DFT results

- tetragonal ScSbGe2Te2 in P4mm, (001)-plane biaxial strain: -1%: GGA-PBE (remark: doubtful) density of states within about 0.2 eV of the Fermi level 0.467 states/eV per atom
- orthorhombic Pd2RuPtSi8 in Pmm2: r2SCAN meta-GGA formation energy -0.3 eV/atom
- monoclinic HfTiN2 in C2, (001)-plane biaxial strain: -1.2%: GGA-PBEsol lattice constant a 5.292 Å, lattice constant b 9.166 Å, lattice constant c 5.391 Å, density 10.26 g/cm³, mean distance to the nearest neighbour 2.141 Å, shortest distance from Hf to its first shell of neighbours 2.167 Å
- trigonal GeSb4S4 in P-3m1: rev-vdW-DF2 (remark: doubtful) lattice constant c 16.09 Å
- orthorhombic Ru3IrO8 in Cmmm, (010)-plane biaxial strain: -1%: r2SCAN meta-GGA density of states within about 0.4 eV of the Fermi level 0.486 states/eV per atom, energy relative to the unstrained cell 5.108 meV/atom, mean in-plane stress, positive in tension -7.494 GPa
- rock-salt hafnium nitride: MS2 density of states within about 0.2 eV of the Fermi level 0.295 states/eV per atom, mean Fermi velocity 11.19 10⁵ m/s
- orthorhombic KLaHf2O6 in Amm2: GGA-PBEsol lowest optical phonon at the zone centre (negative if imaginary) -27.33 cm⁻¹
- monoclinic InAl7N8 in Pm: GGA-PBE volume 11 Å³/atom